DFT results

| compound | system | functional | remark | C_Q (e²qQ/h) of ⁶⁷Zn [MHz] |
|---|---|---|---|---|
| low-density non-crystalline InGaZnO4 (mass density 4.75 g/cm³) | Zn atom (bonded to 4 O; 3.02 Å from the defect) at interstitial H (charge +1; as a hydroxyl; nearest metals In at 2.6 Å, In at 2.6 Å, Zn at 2.8 Å, In at 2.8 Å and Zn at 3.0 Å) | LAK on r2SCAN geometries | such values missed their lab check; a learned potential made the glass | -36.5 |